1. HKRb2Te in P4/mmm: r2SCAN unit cell dimension a 5.565 Å, unit-cell edge length c 5.451 Å
2. Ti4AuZnC2 (titanium gold zinc carbide) in P-6m2, (11-20)-oriented surface, 7.6 Å thick: HISS density of states within about 0.2 eV of the Fermi energy 0.383 states/eV per atom
3. Ba3FeO9RuZn in P3m1: vdW-DF2 (remark: not the ground state; doubtful: it includes the strain energy of another functional's geometry) excess enthalpy over a mechanical mixture of P-3m1 Ba3Ru2ZnO9 and P-3m1 Ba3Fe2ZnO9 -14.40 meV atom⁻¹
4. intermetallic PdNi4 in I4/m: HSE06 density of states within about 0.2 eV of the Fermi energy 0.392 states/eV per atom, spin polarization near the Fermi level -43.16 %, largest atomic spin magnetic moment 0.953 Bohr magnetons
5. In3NAsSb in Cm: r2SCAN ΔEf -0.1 eV per atom
6. V2NiAu in P4/mmm, neutral Au vacancy, 32-atom cell: r2SCAN density of states within about 0.4 eV of the Fermi energy 1.005 states/eV per atom
7. Hf2ZrTiSe8 (hafnium zirconium titanium selenide) in P3m1, neutral vacant selenium site (site 8 of 8), pure-element reservoirs, 36-atom supercell: PET-MAD-S 1.6+D3(BJ) (machine-learned potential) E_f 3.1 eV
8. ClCuIO2Sr2 in I4mm: r2SCAN volume 21 Å³/atom